Crystal  Case  Theory  Remark  Vacuum work function [eV]
Nb2Se2STe  nanosheet, in the unit cell of Mo2Se2STe  rSCAN  doubtful  5.0
tantalum dioxide  nanosheet  PBEsol  -  6.9
carbon  nanosheet, uniaxial strain of -2% in the sheet plane, transverse to the shortest primitive vector  PBEsol  doubtful  4.2
PdPtAsI  nanosheet  PBEsol  doubtful  4.8
Nb2MoReSeS7  nanosheet, +1.5% in-plane biaxial strain  PBEsol  doubtful  5.5
NbSnS4  nanosheet  PBE  -  5.7
HfTiSe2Te2  nanosheet  HSEsol  doubtful: this k-mesh is coarse for a metal  4.8
GeSb2Se4  nanosheet  PBE+SOC  doubtful  4.8